DFT results

According to r2SCAN meta-GGA, an extra Sn atom in amorphous Zr2Al2O7 (charge 0, mean over cells' lowest sites) (remark: not checked against measurements; a learned potential made the glass; charge or spin leaves the guest in some cells) has a solution energy relative to bulk Sn of 3.09 eV and an incorporation energy relative to an isolated Sn atom of -0.04 eV. According to LC-ωPBE-D3(BJ)/SMD//B3LYP-D4, the aqueous cleavage of the Si-Si bond of Si(SiH3)(OH)2-SiH3 (a cluster model of silicon) by OH⁻ (1 further explicit water, etchant at 1 mol/L, associative path) (remark: this method missed its lab check; with so few waters the separated reactants lie too high, so the etchant seems too reactive) has a ΔGPC relative to isolated reactants (T = 25 °C) of -126.3 kJ mol⁻¹. At the r2SCAN meta-GGA level, an O atom (bonded to 2 Zr at 2.06 to 2.49 Å and 2 Hf at 2.16 to 2.23 Å; 2.3 Å from the defect's centre; 4.3 Å into the orthorhombic Hf0.5Zr0.5O2 from the electrode's outer plane that the polarization points towards) at an O vacancy (2.1 Å into the orthorhombic Hf0.5Zr0.5O2 from the electrode's outer plane that the polarization points towards) in a stack of W(001)/o-Hf₀.₅Zr₀.₅O₂/W(001) heterostructure with excess O at an areal density of 6.0 nm⁻² (remark: one small model of the interface; the stack has a lower, rebuilt form) shows a q_Bader(O) in the ground state of -1.39 e and a number of extra electrons on the core-ionised atom in bands within approximately 1 eV of the Fermi level of 0.00. At the r2SCAN meta-GGA level, a pair made of Sc substituting for Hf and Sr substituting for Hf in ordered Hf₀.₅Zr₀.₅O₂ (Pc) (atomically ordered alloy, global-minimum geometry for each charge state q) (remark: the pair may not be bound; not checked against measurements) shows a transition level (-1/-3) above Ev of 0.78 eV, a pressure coefficient of the (-1/-3) charge transition level with respect to the valence band edge of 9 meV/GPa and a pressure dependence of the (-1/-3) level depth below EC, d(EC − ET)/dP of 4 meV/GPa. At the r2SCAN+rVV10//rev-vdW-DF2 level, the decomposition of surface-bound NH₃ to surface-bound NH₂ and H on Mo(321) with 9.0 coadsorbed CO per nm² (supercell area of 1.11 nm²) (remark: the same calculation in rev-vdW-DF2 missed its lab check on clean surfaces' barriers; the layer has a lower arrangement that the search missed; the search may have missed a lower arrangement of the layer) shows a transition-state energy relative to the adsorbed reactant of 1.25 eV and a coverage-induced shift of the transition-state energy from its clean-surface value, both relative to the gas phase of 0.38 eV. According to r2SCAN on HSE06 geometries, a pair made of F substituting for N and Fe substituting for Ga in GaN (charge +1, spin 2, about Cs symmetry, nucleus: F with 3 Ga at 2.09 to 2.14 Å, part of the defect, 2.68 Å from the atom with the most spin) has a site spin magnetisation (Voronoi-cell integration) of -0.004 electrons. According to DD-PBE0 on HSE06 geometries, a pair made of Ca substituting for Ga and Cl substituting for O in β-Ga₂O₃ (C2/m) (charge +1, spin 1/2, on the O site with 3 Ga at a mean 1.91 Å and the Ga site with 6 O at a mean 2.00 Å, about C1 symmetry, nucleus: Ca with 5 O at 2.11 to 2.36 Å and 1 Cl at 2.55 Å, part of the defect, 2.36 Å from the atom with the most spin) (remark: the sign means little, as η is near 1) has a CQ(⁴³Ca) of -4.21 MHz. According to r2SCAN meta-GGA, interstitial Ag in amorphous Al₃O₃N (charge state +1, averaged over the lowest-energy site in each cell) (remark: a learned potential made the glass) has a Bader effective charge of Ag, positive for electron loss of 0.51 e and a total magnetisation of 0.0 μB. According to r2SCAN+rVV10 on rescaled PBEsol geometries, the (243) surface of Co (Fm-3m) (unreconstructed, vicinal to (111)) (remark: not checked against measurements) has a vacuum work function of 4.74 eV. When Co (fcc, Fm-3m) is measured, the work function is 5 eV. At the ωB97M-V/C-PCM//B3LYP-D4 level, H₃O⁺-promoted hydrolysis of the Si–O bond in the Al silicate model cluster SiF₃-OAl(OH)₂(H₂O) in water (with 3 extra explicit water molecules and 1 M etchant, via an associative route) (remark: this method missed its lab check; the change with temperature is unreliable; the metal has fewer neighbors than in many solids, so may react far more easily than its film; the metal may hold too few waters; forms with a further bridge, which can be much lower, were left out) shows a log₁₀(k_TST/s⁻¹) per bond (80 °C, [etchant] = 1 M) of 5.8 and a log₁₀(k_TST/s⁻¹) per bond (160 °C, [etchant] = 1 M) of 6.8. At the rev-vdW-DF2 level, the band of the antisymmetric C-H stretch of CH3 bonded to Al (2 modes per cell) at the reacting site after the step SiMe3* → SiMe2* + Me* (earlier: SiMe3(NMe2) dissociates at its bond to NMe2) on clean (111) surface of aluminum (1.1 nm² surface cell) (remark: such values missed their lab check in r2SCAN+rVV10; the product may have lower forms) shows an intensity-weighted mean harmonic frequency of 2979 cm^-1. At the r2SCAN meta-GGA level, an O atom (bonded to 1 Ga and 3 Zn; 3.49 Å from the defect) at an O vacancy (charge 0; the missing O was bonded to 1 Ga and 2 Zn; nearest metals Zn at 1.6 Å, Zn at 1.6 Å, Ga at 2.4 Å, Zn at 2.7 Å and Zn at 2.8 Å) in a-GaZnO (Ga:Zn = 1:5) (remark: such values missed their lab check; a learned potential made the glass; the sign means little, as η is near 1) shows a ¹⁷O QCC (C_Q) of 3.22 MHz and an asymmetry parameter of the nuclear quadrupole interaction of 0.92. At the PBEsol on r2SCAN geometries level, interstitial Si in amorphous Ru₃₇Ta₃₇N₂₆ (starting positions at the largest voids, after relaxation, mean over sites) (remark: not checked against measurements; a learned potential made the glass) shows a solution energy relative to bulk Si of 0.34 eV. According to detailed balance with unit sticking on rev-vdW-DF2, Al(N(CH3)2)2(hfac) adsorbed on Al/Cu-terminated η2-CuAl(001) (axes b < c < a) (hfac: hexafluoroacetylacetonate) (remark: this method missed its lab check on binding energies) has a log10 of the desorption rate constant in s⁻¹ at 200 °C of -18.3, a log10 of the desorption rate constant in s⁻¹ at 300 °C of -11.3 and a log10 of the desorption rate constant in s⁻¹ at 400 °C of -6.5. According to r2SCAN meta-GGA, an O atom (bonded to 2 Ga and 1 Zn; 3.03 Å from the defect) at interstitial H (charge -1; as H on metal; nearest metals Zn at 1.7 Å, Ga at 1.7 Å, Zn at 2.8 Å, Ga at 3.1 Å and Ga at 3.1 Å) in a-GaZnO (Ga:Zn = 5:1) (remark: not checked against measurements; a learned potential made the glass; usually not the lowest form at this charge; without the cell's charged background, about 0.2 eV higher per unit of positive charge; with the core hole its sign may differ) has an O 1s BE shift (initial state only) vs. mean O BE of the defect-free film of -0.34 eV and a change in the atom's initial-state O 1s binding energy on introducing the defect of -0.08 eV. At the rev-vdW-DF2//r2SCAN+rVV10 level, GeH₄ on hydroxylated bixbyite In₂O₃(111) with 3.4 bridging OH per nm² (molecularly adsorbed at 0.56 per nm²) (remark: not checked against measurements) shows an E_slab+ads − E_slab − E_ads,free of -0.30 eV. At the r2SCAN+rVV10 with spin–orbit coupling level, F_Se in free-standing puckered monolayer GeSe (remark: such values missed their lab check) shows a donor level (+1/0) above Ev of 0.52 eV, a donor ionization energy (+1/0) of 1.05 eV and an ε(+1/0) vs. vacuum of -4.45 eV. At the HSE06 hybrid DFT level, Ca substituting for Sn in cassiterite (SnO₂) (spin-polarized, total moment 1 μB at charge state -1 and 0 μB at charge state -2) (remark: the carrier changes its orbital on the way; such barriers missed their lab check, and real ones can be far lower) shows a classical activation energy for electron capture at charge -1, from the CC diagram of 0.03 eV, a Marcus barrier height for electron trapping at the defect with charge -1 of 0.11 eV and a Marcus barrier for hole capture in charge state -2 of 0.00 eV. According to RPBE on r2SCAN geometries, Re substituted at the Cu position in non-crystalline Cu₅₀Zr₅₀ (site-averaged) (remark: not checked against measurements; a learned potential made the glass; some hops end in hardly any well; only 1 site gave a value; sites were chosen for an easy hop of the host's atom) has a hopping barrier to a neighbouring vacant Cu site of 0.59 eV. At the RPBE + harmonic transition-state theory on rescaled r2SCAN geometries and vibrations level, Cᵢ diffusion in TiCo (Pm-3m) (p(CH₄) = p(H₂) = 1 bar, assuming a dilute solution and no compound formation) (remark: not checked against measurements; run without spin, though r2SCAN and PBEsol would make the crystal ferromagnetic; the whole cell distorts at a saddle, so it may depend much on the cell's size; reaching this path from the most stable site may cost more; beyond the dilute limit, so only a formal value) shows a log₁₀ of the permeability Φ (atoms m⁻¹ s⁻¹) at 100 °C of 1.6, a log₁₀ of the permeability Φ (atoms m⁻¹ s⁻¹) at 400 °C of 13.7 and a log₁₀ of the permeability Φ (atoms m⁻¹ s⁻¹) at 800 °C of 19.6. At the r2SCAN on PBEsol geometries level, randomly placed Co atoms on Si sites in CoSi2 (Fm-3m) (12.1 per 100 lattice sites, or 18% of the Si sites, begun with parallel moments) (remark: this functional tends to overestimate metals' moments) shows a N(EF) of 0.41 states/(eV atom). At the r2SCAN on PBEsol geometries level, Ta₄₈N₁₂O₄₀ in the amorphous state (generated by melt quenching) (remark: not fully relaxed; a learned potential made the glass) shows an electronic density of states at the Fermi energy of 0.26 states/(eV atom). At the HSE06 on r2SCAN geometries level, an O atom (bonded to 2 Ga and 1 Zn; 3.94 Å from the defect) at interstitial H (charge -1; as a hydroxyl; nearest metals Ga at 2.5 Å, In at 2.7 Å, In at 3.0 Å, Ga at 3.1 Å and Zn at 3.1 Å) in amorphous mixed oxide of indium, gallium and zinc in the atomic proportions 1:2:1 (remark: such values missed their lab check; a learned potential made the glass; it may ionize in a larger cell; metals trap two of the electrons, and in HSE06 such forms are almost never as stable as charge +1) shows a ¹⁷O QCC (C_Q) of 5.78 MHz. According to r2SCAN meta-GGA, an O atom (neighbours Ga at 1.93 Å (which has 4 O), Ga at 1.93 Å (4 O), Zn at 2.08 Å (3 O), Zn at 2.23 Å (4 O); 4.88 Å from the defect) at an O vacancy holding one H (charge 0; as H on metal; the missing O was bonded to 1 Ga and 3 Zn; nearest metals Ga at 1.7 Å, Zn at 2.0 Å, Zn at 2.8 Å, Zn at 3.1 Å and Ga at 3.5 Å) in a-GaZnO (Ga:Zn = 1:2) (remark: not checked against measurements; a learned potential made the glass; the structure isn't a minimum in HSE06; it may ionize in a larger cell; this form is never the stable one in HSE06) has an isotropic hyperfine interaction constant of the ¹⁷O nucleus of -101 MHz, a principal ¹⁷O hyperfine coupling constant of smallest magnitude of -94.0 MHz, an intermediate-magnitude principal value of the ¹⁷O hyperfine tensor of -94.0 MHz and a ¹⁷O hyperfine tensor eigenvalue of greatest magnitude of -114 MHz. At the TASK on r2SCAN geometries level, InP:B (F-43m, N_B = 6.1×10²⁰ cm⁻³, 3.12% of In sites) (non-SOC calculation, ordered array of charge-neutral dopants, undoped r2SCAN+rVV10 cell parameters) (remark: the same calculation in HSE06 missed its lab check) shows a calculated ΔEg on doping (host-like band edges) of -0.227 eV. According to transition-state theory with Eckart tunneling on ωB97M-V//ωB97X-D3(BJ), the gas-phase silylation Ti(CH3)2Cp2 + Si2H6 → Ti(SiH3)(CH3)Cp2 + SiH3CH3 (remark: not checked against measurements; part of the path wasn't followed, so the barrier may be higher) has a log10 k_HPL at 100 °C (k in cm³/molecule/s) of -42.0, a log10 k_HPL at 200 °C (k in cm³/molecule/s) of -36.3, a log10 k_HPL at 300 °C (k in cm³/molecule/s) of -32.5 and a log10 k_HPL at 400 °C (k in cm³/molecule/s) of -29.9. At the LC-ωPBE-D3(BJ)/SMD//B3LYP-D4 level, NH₄⁺-assisted cleavage by F⁻ of the Ge–Si bond in a Ge(SiH₃)₃-SiH₃ cluster representing SiGe in water (1 mol dm⁻³ preassociated etchant, 3 further water molecules treated explicitly, direct adduct-free route, not the lowest-lying one located) (remark: this method missed its lab check; ωB97M-V's barriers for Ge and SiGe are far above those from measured etch rates) shows a Δ‡G at 25 °C (greatest increase from the reactants or any preceding local minimum) of 211.9 kJ mol⁻¹. At the r2SCAN+rVV10//rev-vdW-DF2 level, CF2C(O)CC(CF3)O adsorbed on Rh(100) (remark: the same calculation in rev-vdW-DF2 missed its lab check) shows a formation energy relative to H₂O(g), CH₄(g), HF(g) and H₂(g) of 8.62 eV. At the DD-PBE0 on HSE06 geometries level, a pair made of Al substituting for Zr and Hf substituting for Zr in monoclinic ZrO₂ (charge 0, spin 1/2, about C1 symmetry, nucleus: O with 1 Al at 1.85 Å and 2 Zr at 2.04 to 2.16 Å, 2.68 Å from the atom with the most spin) (remark: a lower, rearranged state exists) shows a ¹⁷O isotropic hyperfine coupling constant of -5.96 MHz, an anisotropic ¹⁷O hyperfine coupling constant b (A∥ = a + 2b) of -6.02 MHz, a ¹⁷O quadrupolar coupling constant CQ of -0.98 MHz and a site spin magnetisation (Voronoi-cell integration) of 0.033 electrons. At the r2SCAN+rVV10 level, a loss peak (mostly the bend of OH bonded to three Al) in the infrared difference spectrum (after less before, reacting groups only, field normal to the surface, 20 cm-1 line width) of the step O-H* + SiMe3(NMe2) → O-SiMe3* + HNMe2 on surface-hydroxylated α-Al₂O₃(1-102) with both non-bridging (4.1 nm⁻²) and bridging (4.1 nm⁻²) OH (1.2 nm² surface cell) (remark: such values missed their lab check in r2SCAN+rVV10; the product may have lower forms) shows a wave number (harmonic) of 1106 cm^-1. At the optB88-vdW//rev-vdW-DF2 level, AlH surface species on a NiAl(100) slab with aluminum termination (remark: the same calculation in rev-vdW-DF2 missed its lab check) shows a formation energy referenced to solid aluminum and H₂ gas of -0.89 eV. At the ωB97X-D3(BJ) level, the gas-phase protolysis Ni(EtCp)2 + CH3OH → Ni(CH3O)(EtCp) + EtCpH (EtCpH: 1-ethylcyclopentadiene) shows a ΔrS(298 K, 1 bar) of 36.9 J/(mol K) and a reaction zero-point energy change ΔE_ZPE of -1.2 kJ mol⁻¹.